The reaction HfCp2Cl2 → Hf(C5H5)2Cl* + Cl* (HfCp2Cl2 = dichlorobis(cyclopentadienyl)hafnium) at a full inhibitor layer of butanethiol (bound by BuSH → C4H9S* + ½ H2; 6.1 per nm²), less one molecule per cell, on clean W(110) (1.48 nm² cell, gas at 10 Pa) was studied in transition-state theory on rev-vdW-DF2//r²SCAN+rVV10 (remark: not checked against measurements; a product has no bond to the surface, and might desorb; from a constrained structure, not a true saddle; its electronic state is in doubt; the product can fall back, so it assumes a further step that takes 1 s; the reference layer relaxed to a lower form; with estimated vibrations), where its log10(net TOF / s⁻¹) at 150 °C, without competing reactions equals -22.6, its log10(net TOF / s⁻¹) at 250 °C, without competing reactions equals -21.2 and its log10(net TOF / s⁻¹) at 350 °C, without competing reactions equals -20.1.
Within transition-state theory on rev-vdW-DF2//r²SCAN+rVV10, the reaction [C2H3O2]* + HfI4 → I* + [C2H3O2]HfI3* at a full inhibitor layer of acetic acid (bound by AcOH → C2H3O2* + ½ H2; 6.7 per nm²) on clean Cu(111) (1.48 nm² cell, gas at 10 Pa) (remark: not checked against measurements; a product has no bond to the surface, and might desorb; from a constrained structure, not a true saddle; the top may be a constrained point on the way into the layer; with estimated vibrations) is found to have a log10(net TOF / s⁻¹) at 150 °C, without competing reactions of -2.0, a log10(net TOF / s⁻¹) at 250 °C, without competing reactions of -1.9 and a log10(net TOF / s⁻¹) at 350 °C, without competing reactions of -2.0.
Within transition-state theory on rev-vdW-DF2//r²SCAN+rVV10, the reaction Ru(EtCp)2 → C14H17Ru* + H* (by C-H scission, on the surface's metal atoms; Ru(EtCp)2 = bis(ethylcyclopentadienyl)ruthenium) at a full inhibitor layer of (dimethylamino)dimethyl(octyl)silane (bound by SiMe2(nOct)(NMe2) → SiC12H28N* + ½ H2; 1.1 per nm²) on clean TiN(100) (1.78 nm² cell, gas at 10 Pa) (remark: not checked against measurements; assumes that the H is carried off; its electronic state is in doubt; with estimated vibrations) is found to have a log10(net TOF / s⁻¹) at 150 °C, without competing reactions of -15.2, a log10(net TOF / s⁻¹) at 250 °C, without competing reactions of -12.5 and a log10(net TOF / s⁻¹) at 350 °C, without competing reactions of -10.6.
Within transition-state theory on HSE06-D3(BJ)//r²SCAN+rVV10, the reaction O-[C2H6ClSi]* + HfCl4 → O-HfCl3* + [C2H6ClSi]Cl at a full inhibitor layer of dichlorodimethylsilane (bound by SiMe2Cl2 + H* → SiC2H6Cl* + HCl; 3.3 per nm²), less one molecule per cell, on amorphous HfO2 with 6.7 OH per nm² (1.19 nm² cell, gas at 10 Pa) (remark: not checked against measurements; an unconfirmed saddle; one patch of a glass that a learned potential made; other bonds change too; with estimated vibrations) is found to have a log10(net TOF / s⁻¹) at 150 °C, without competing reactions of -9.9, a log10(net TOF / s⁻¹) at 250 °C, without competing reactions of -6.8 and a log10(net TOF / s⁻¹) at 350 °C, without competing reactions of -5.8.
Within transition-state theory on rev-vdW-DF2//r²SCAN+rVV10, the reaction F* + Hf(MeCp)2Me(OMe) → OMe* + Hf(MeCp)2MeF (Hf(MeCp)2Me(OMe) = methoxo(methyl)bis(methylcyclopentadienyl)hafnium) on a-SiO2 surface covered with fluorine at 4.1 atoms/nm² (1.45 nm² cell, gas at 10 Pa) (remark: this method missed its lab check on sticking probabilities; a higher saddle may lie on the way; an unconfirmed saddle; from a constrained structure, not a true saddle; one patch of a glass that a learned potential made; the adsorbed molecule has a nearly broken bond; the slab has a lower form) is found to have a log10(net TOF / s⁻¹) at 150 °C, without competing reactions of -6.0, a log10(net TOF / s⁻¹) at 250 °C, without competing reactions of -5.8, a log10(net TOF / s⁻¹) at 350 °C, without competing reactions of -5.6 and a log10(net TOF / s⁻¹) at 450 °C, without competing reactions of -5.4.
The reaction C4H7O2* + H2O → nPrCOOH + OH* at a full inhibitor layer of butanoic acid (bound by nPrCOOH → C4H7O2* + ½ H2; 6.3 per nm²) on clean Ru(0001) (1.57 nm² cell, gas at 10 Pa) was studied in transition-state theory on rev-vdW-DF2//r²SCAN+rVV10 (remark: r2SCAN+rVV10 missed its lab check on layers' densities and losses; includes a rearrangement of the surface; the saddle may be that of another motion), where its log10(net TOF / s⁻¹) at 150 °C, without competing reactions equals -7.7, its log10(net TOF / s⁻¹) at 250 °C, without competing reactions equals -4.8, its log10(net TOF / s⁻¹) at 350 °C, without competing reactions equals -3.1 and its log10(net TOF / s⁻¹) at 450 °C, without competing reactions equals -2.4.
Within transition-state theory on optB88-vdW//r²SCAN+rVV10, the reaction RuCp2 → Ru(C5H5)* + C5H5* (RuCp2 = bis(cyclopentadienyl)ruthenium) on (110)-oriented Mo with a (2×1) superstructure of O in threefold hollows (one O per two surface Mo atoms) (1.12 nm² cell, gas at 10 Pa) (remark: r2SCAN+rVV10 missed its lab check on sticking probabilities; a higher saddle may lie on the way; the product can fall back, so it assumes a further step that takes 1 s; with estimated vibrations) is found to have a log10(net TOF / s⁻¹) at 150 °C, without competing reactions of -3.7, a log10(net TOF / s⁻¹) at 250 °C, without competing reactions of -3.2, a log10(net TOF / s⁻¹) at 350 °C, without competing reactions of -4.4 and a log10(net TOF / s⁻¹) at 450 °C, without competing reactions of -5.6.
The reaction O-[C4H12NSi]* + HfCl4 → O-HfCl3* + [C4H12NSi]Cl at a full inhibitor layer of bis(dimethylamino)dimethylsilane (bound by SiMe2(NMe2)2 + H* → SiC4H12N* + C2H7N; 1.8 per nm²) on a-Al2O3 (7.2 OH/nm²) (1.11 nm² cell, gas at 10 Pa) was studied in transition-state theory on rev-vdW-DF2//r²SCAN+rVV10 (remark: not checked against measurements; an unconfirmed saddle; one patch of a glass that a learned potential made; the separated products may be too high; the slab has a lower form; with estimated vibrations), where its log10(net TOF / s⁻¹) at 150 °C, without competing reactions equals -11.7, its log10(net TOF / s⁻¹) at 250 °C, without competing reactions equals -9.5 and its log10(net TOF / s⁻¹) at 350 °C, without competing reactions equals -8.0.
Within transition-state theory on optB88-vdW//r²SCAN+rVV10, the reaction Si-H* + Ru(dmbd)(CO)3 → Si-Ru(CO)3(dmbd·H)* (Ru(dmbd)(CO)3 = tricarbonyl(2,3-dimethylbutadiene)ruthenium) on Si(110) surface with each topmost Si atom capped by one hydrogen atom (1.25 nm² cell, gas at 10 Pa) (remark: r2SCAN+rVV10 missed its lab check on sticking probabilities; the product can fall back, so it assumes a further step that takes 1 s; with estimated vibrations) is found to have a log10(net TOF / s⁻¹) at 150 °C, without competing reactions of -16.7, a log10(net TOF / s⁻¹) at 250 °C, without competing reactions of -16.1, a log10(net TOF / s⁻¹) at 350 °C, without competing reactions of -15.7 and a log10(net TOF / s⁻¹) at 450 °C, without competing reactions of -15.4.
Within transition-state theory on r²SCAN+rVV10, the reaction O-[C6H11]* + MoCl5 → O-MoCl4* + [C6H11]Cl* at a full inhibitor layer of 3-hexyne (bound by hexyne + H* → C6H11*; 2.8 per nm²), less one molecule per cell, on Co native oxide surface model: wurtzite CoO(0001), 5.7 OH/nm², all bridging (1.40 nm² cell, gas at 10 Pa) (remark: not checked against measurements; an unconfirmed saddle; its electronic state is in doubt; other bonds change too; with estimated vibrations) is found to have a log10(net TOF / s⁻¹) at 250 °C, without competing reactions of -13.2, a log10(net TOF / s⁻¹) at 400 °C, without competing reactions of -7.3 and a log10(net TOF / s⁻¹) at 550 °C, without competing reactions of -3.6.